With r²SCAN-D4/SMD//B3LYP-D4 with no outer waters, we obtain for the aqueous conversion of [In(HS)(H2O)5]²⁺ (distorted octahedral, singlet) to [In(HS)(H2O)6]²⁺ (pentagonal bipyramidal, singlet) (balanced by liquid water; ligand, in any protonation state: sulfide) (remark: not checked against measurements) a standard Gibbs energy change at 25 °C of 14.4 kJ/mol.

With ωB97M-V//ωB97X-D3(BJ), we obtain for the gas-phase dissociative electron attachment e⁻ + BaH2 → BaH⁻ + H (remark: not checked against measurements) a thermochemical threshold energy at 0 K of 1.77 eV.